Within WC, the (001) surface of bcc Fe (Im-3m) (film 7.0 angstroms in thickness) is found to have a net magnetic moment of 2.53 μB per atom.
The (100) surface of CoFe2Mn2 (C2/m) (film 11.5 angstroms in thickness) was studied in DFT (PBEsol), where its net magnetic moment equals 2.00 μB per atom.
V2Te3 (R-3) was studied in DFT (PBEsol), where its net magnetic moment equals 0.80 μB per atom.
A two-dimensional (2D) nanosheet of MnOF (Pnma) (layer count 1) was studied in r2SCAN+rVV10, where its net magnetic moment equals 1.33 μB per atom.
MnCoBa2O5 (P4/mmm) was studied in DFT (PBE), where its net magnetic moment equals 0.70 μB per atom.
A film, in (001) orientation, of Ni2Fe3 (film thickness ca. 13 Å, Miller indices {100} in the underlying tetragonal lattice, Pt substitution at the outermost Ni positions) was studied in DFT-LDA, where its net magnetic moment equals 1.68 μB per atom.
Within DFT (PBE), the (11-20) surface of Fe2SeTe (P-6m2) (film 4.0 angstroms in thickness) is found to have a net magnetic moment of 1.79 μB per atom.
Within DFT (PBEsol), the (110) surface of MnS (Fm-3m) (film 10.1 angstroms in thickness) is found to have a net magnetic moment of 1.80 μB per atom.
Ni2Pd (P-3m1) was studied in vdW-DF-cx, where its net magnetic moment equals 0.54 μB per atom.
The (001) surface of FeCo (Imma) (film 11.9 angstroms in thickness) was studied in r2SCAN meta-GGA, where its net magnetic moment equals 2.33 μB per atom.
Within DFT (PBE), NiPtCoFe3 (Amm2) is found to have a net magnetic moment of 1.77 μB per atom.
Within DFT (PBE), MnNiAs (F-43m) is found to have a net magnetic moment of 1.33 μB per atom.
Within DFT (PBEsol), CsNiCl3 (P63/mmc) is found to have a net magnetic moment of 0.40 μB per atom.
Within RPBE, NaFeO2 (R-3m) is found to have a net magnetic moment of 0.25 μB per atom.
Within DFT (PBE), the (0001) surface of dhcp Co (P6_3/mmc) (film 10.1 angstroms in thickness) is found to have a net magnetic moment of 1.64 μB per atom.
Within DFT (PBE), the (010) surface of CuNiCo (Imm2) (film 7.2 angstroms in thickness) is found to have a net magnetic moment of 0.80 μB per atom.